tricarbonyl(1,3-cyclohexadiene)ruthenium adsorbed on TiN(111), with a full layer of O in the places of the next N, molecular adsorption, coverage 1.08 nm⁻² by vdW-DF2 (remark: not checked against measurements; an idealized termination) -> adsorption energy E_ads (negative = exothermic) -0.57 eV
benzene adsorbed on Si(100)-(2×1), with one H on each dimer atom, coverage 0.85 per nm², intact by ωB97M-V//r2SCAN+rVV10 (remark: not checked against measurements) -> adsorption energy E_ads (negative = exothermic) -0.34 eV
ZrCp(NMe2)3 adsorbed on bare Mo(110), molecular adsorption, coverage 0.89 nm⁻² by rev-vdW-DF2 (remark: the same calculation in r2SCAN+rVV10 missed its lab check) -> adsorption energy E_ads (negative = exothermic) -3.18 eV
1,3-dimethylimidazol-2-ylidene adsorbed on amorphous HfO2 with 6.7 OH per nm², coverage 0.84 per nm², intact by r2SCAN+rVV10 (remark: not checked against measurements; one small patch, and a learned potential made the glass) -> adsorption energy E_ads (negative = exothermic) -1.71 eV
SiH2Cl2 adsorbed on hydroxylated rutile SnO2(110), with 4.7 terminal OH and 4.7 bridging OH per nm², coverage 0.78 per nm², intact by HSE06-D3//r2SCAN+rVV10 (remark: not checked against measurements; depends on the slab's thickness) -> adsorption energy E_ads (negative = exothermic) -0.52 eV
H₂Se on the Ru(0001) surface covered by one monolayer of H occupying fcc threefold hollows, molecular adsorption, coverage 0.99 nm⁻² by rev-vdW-DF2 (remark: not checked against measurements) -> adsorption energy E_ads (negative = exothermic) -0.20 eV
CH₄ on NH₂/OH/NH-terminated amorphous Si₂N₂O (1.7/3.4/3.4 groups per nm²), molecular adsorption, coverage 0.85 nm⁻² by RPBE-D3//r2SCAN+rVV10 (remark: not checked against measurements; one small patch, and a learned potential made the glass; the surface is metastable, as it has a lower form) -> adsorption energy E_ads (negative = exothermic) -0.23 eV
MoCl4 adsorbed on Si-terminated Mo5Si3(110) by optB88-vdW//rev-vdW-DF2 (remark: the same calculation in rev-vdW-DF2 missed its lab check; a bond is so stretched that an adsorbate may be little more than its pieces; some starts fell apart, so it may be short-lived) -> E_ads (negative if bound) -3.48 eV, formation energy referenced to solid Mo and gas-phase HCl and H₂ -4.28 eV
adsorption structure of ZrCl₄ on bare, non-hydroxylated α-Al₂O₃(0001), molecular adsorption, coverage 0.73 nm⁻² by rev-vdW-DF2//r2SCAN+rVV10 (remark: not checked against measurements) -> adsorption energy E_ads (negative = exothermic) -3.99 eV
MgCp2 adsorbed on bare rutile TiO2(110), molecular adsorption, coverage 0.87 nm⁻² by RPBE-D3//r2SCAN+rVV10 (remark: not checked against measurements; partly dissociated, with a bond stretched by over 18%; depends on the slab's thickness) -> adsorption energy E_ads (negative = exothermic) -1.61 eV
AlMe3 adsorbed on amorphous SiO2 with 4.1 OH per nm², molecular adsorption, coverage 0.69 nm⁻² by r2SCAN+rVV10 (remark: this method missed its lab check; one small patch, and a learned potential made the glass; counts from the monomer, though the vapour can be largely dimers; the surface is metastable, as it has a lower form; at best metastable, as a reacted form is lower in r2SCAN+rVV10) -> adsorption energy E_ads (negative = exothermic) -1.15 eV
Ti(NMe2)4 adsorbed on bare AlN(10-10), molecular adsorption, coverage 0.59 nm⁻² by r2SCAN+rVV10 (remark: not checked against measurements; partly dissociated, with a bond stretched by over 18%) -> adsorption energy E_ads (negative = exothermic) -4.73 eV
CH3 adsorbed on Al/Ni-terminated NiAl(110) precovered with 7.5 Cl per nm², 0.94 nm² cell by r2SCAN+rVV10//rev-vdW-DF2 (remark: the same calculation in rev-vdW-DF2 missed its lab check on clean surfaces) -> E_ads (negative if bound) -1.83 eV, ΔE_ads relative to the clean surface (positive = weaker adsorption) -0.14 eV
(3-dimethylaminopropyl)dimethylindium adsorbed on amorphous InGaZnO4 with 6.9 OH per nm², molecular adsorption, coverage 0.86 nm⁻² by RPBE-D3//r2SCAN+rVV10 (remark: not checked against measurements; partly dissociated, with a bond stretched by over 18%; one small patch, and a learned potential made the glass; the surface is metastable, as it has a lower form; a bond of the surface opens) -> adsorption energy E_ads (negative = exothermic) -1.06 eV
H2 adsorbed on Si-terminated Mo3Si(110) by optB88-vdW//rev-vdW-DF2 (remark: the same calculation in rev-vdW-DF2 missed its lab check) -> E_ads (negative if bound) -0.32 eV
atomic F adsorbed on GaN(0001), with OH on three in four of the top Ga atoms and H2O on the rest, coverage 0.95 per nm² by ωB97M-V//r2SCAN+rVV10 (remark: not checked against measurements; the slab has an unscreened polarization field; the surface is metastable, as it has a lower form; a bond of the surface opens) -> adsorption energy E_ads (negative = exothermic) -1.53 eV, adsorption energy using one-half the total energy of free F₂ as the zero -0.71 eV
Al(C₂H₅)₂Cl adsorbed on the Al-terminated RuAl(100) surface by r2SCAN+rVV10//rev-vdW-DF2 (remark: the same calculation in rev-vdW-DF2 missed its lab check) -> E_ads (negative if bound) -2.12 eV, formation energy relative to Al(s), CH₄(g), HCl(g) and H₂(g) -0.10 eV
Ti(CH3CH(CH3)O)4 adsorbed on Si-terminated C54-TiSi2(111) precovered with 17.6 Ti per nm², periodic surface cell of 1.82 square nanometres by RPBE//rev-vdW-DF2 (remark: the same calculation in rev-vdW-DF2 missed its lab check on clean surfaces; an adsorbed state may be short-lived) -> E_ads (negative if bound) -2.04 eV, ΔE_ads relative to the clean surface (positive = weaker adsorption) -2.58 eV
SiCl4 adsorbed on β-Si3N4(10-10) with 4.5 NH2 and 4.5 NH per nm², coverage 0.76 per nm², intact by RPA+rSE@PBEsol//r2SCAN+rVV10 (remark: not checked against measurements) -> adsorption energy E_ads (negative = exothermic) -0.77 eV
Zr(NMe2)4 adsorbed on bare NiSi(010), in the setting Pnma, whose b is the shortest axis, molecular adsorption, coverage 0.44 nm⁻² by r2SCAN+rVV10 (remark: not checked against measurements; partly dissociated, with a bond stretched by over 18%; the thin slab distorts; the surface is metastable, as it has a lower form) -> adsorption energy E_ads (negative = exothermic) -3.88 eV
SiO/γ-TiAl(110) (Al-terminated) by optB88-vdW//rev-vdW-DF2 (remark: the same calculation in rev-vdW-DF2 missed its lab check; some starts fell apart, so it may be short-lived) -> E_ads (negative if bound) -3.00 eV, formation energy w.r.t. H₂O(g) + SiH₄(g) + H₂(g) -1.77 eV
N₂O on H-terminated Si₀.₅Ge₀.₅(100)-(2×1), with one H per dimer atom, molecular adsorption, coverage 0.82 nm⁻² by rev-vdW-DF2//r2SCAN+rVV10 (remark: not checked against measurements; one random arrangement of the alloy; at best metastable, as a reacted form is lower in r2SCAN+rVV10) -> adsorption energy E_ads (negative = exothermic) -0.16 eV
adsorbed C₂H₂ on Rh(111) with preadsorbed CHC at 3.0 per nm², periodic surface cell of 1.01 square nanometres by r2SCAN+rVV10//rev-vdW-DF2 (remark: the same calculation in rev-vdW-DF2 missed its lab check on clean surfaces; the slab's lower magnetic state isn't used) -> E_ads (negative if bound) -2.95 eV, ΔE_ads relative to the clean surface (positive = weaker adsorption) 0.20 eV